{"formula": "tetragonal MgBa₂S₂Br₂", "sg": "I4/mmm", "xc": "BLYP+D3(BJ)", "heat of formation [eV/atom]": -2.53}
{"formula": "rhombohedral VRbF₆", "sg": "R3̄m", "xc": "HSE06", "remark": "doubtful", "conduction-band effective mass [m0]": 7.81}
{"formula": "tetragonal AlRh₂W", "sg": "P4/mmm", "xc": "LDA", "remark": "without LO-TO splitting", "highest optical phonon frequency at Γ [1/cm]": 359}
{"formula": "monoclinic Zn₃Sn₃Te₅Se", "sg": "Cm", "xc": "r²SCAN+rVV10", "remark": "without LO-TO splitting", "highest optical phonon frequency at Γ [1/cm]": 238}